r2SCAN on r2SCAN+rVV10 geometries predicts that a C atom (in a molecule with no bond to the surface; bonded to H and 2 C; one of 4 alike) of intact adsorbed benzotriazole on amorphous SiO2 with 4.1 Si-CH3 per nm² (coverage 0.69 per nm²) (remark: one small patch, and a learned potential made the glass) has a Bader charge on C in the ground state of -0.04 e, a Bader charge of C with the core hole (hole charge included) of -1.24 e, a core-hole-induced increase in the adsorbate's Bader electron count (overestimates CT) of 0.07 and a spread of initial-state C 1s binding-energy shifts over like sites (maximum minus minimum) of 0.16 eV. r²SCAN predicts that an O atom (bonded to 1 In and 2 Ga at 1.85 to 2.15 Å) in reduced-density amorphous InGaZnO<sub>4</sub> (ρ = 5.53 g cm⁻³) (quenched sample no. 3, free of defects) (remark: such values missed their lab check; a learned potential made the glass) has a C_Q (e²qQ/h) of ¹⁷O of 5.47 MHz and an EFG asymmetry parameter η of 0.42. LDA on r2SCAN+rVV10 geometries predicts that a free-standing (001) film of 6 cation layers cut from tetragonal (P42/nmc) HfO2 (indexed on a 3.6 × 3.6 × 5.2 Å cell, at -3% biaxial strain, bare) (remark: not checked against measurements) has a surface energy σ (mean of both faces, relative to the equally strained crystal) of 1.69 J/m2, a total energy referenced to the zero-strain bulk monoclinic phase (space group P21/c) of 597.6 meV per cation, a total energy of the uncleaved crystal at matching strain relative to that of undeformed monoclinic bulk (space group P21/c) of 178.2 meV per cation and an absolute vacuum-level difference between the two surfaces of 0.00 eV.